Compound & Functional & Minimum Ir-Ir distance [angstrom] \\
\hline
the Σ5 (430)/(100)[001] asymmetric tilt grain boundary in fcc Ir & r2SCAN & 2.45 \\